Simulation summary

## SnHfO4 (#119), biaxial ε∥ = +0.8%, (110) plane
vdW-DF3-opt2 results
energy relative to the unstrained structure: 0.906 meV per atom
⟨σ∥⟩ (tension positive): 1.345 GPa

## Bi3SbO4F4 (Cm)
rVV10 results
lowest ω_opt(Γ) (< 0 if imaginary): 48.15 cm^-1

## BaCdSe2O6 (R-3)
HSE06 results
calculated minimum direct band gap: 5.704 eV

## titanite-type CaGe2O5 (C2/c), -3% uniaxial strain along [010], other dimensions held
RS-DDH results
calculated band gap Eg: 6.01 eV